Calculated properties

LaNa₃Pu₂S₆ in C2/m, monoclinic by r2SCAN shifted to the HSE06 gap -> refractive index at long wavelengths 2.19, electronic permittivity 4.80, refractive index at 589 nm 2.31, birefringence at long wavelengths 0.208, birefringence at 589 nm 0.284, onset of direct absorption at 1 per μm 2.66 eV